C_3≡C• dangling bond near the interface of SiO2 on diamond(111), 0.9 Å into the diamond from interface 1 by HSE06 (remark: one site in one model; this method failed its lab check on Si and SiC) → transition level above valence band of diamond (0/-1) 3.19 eV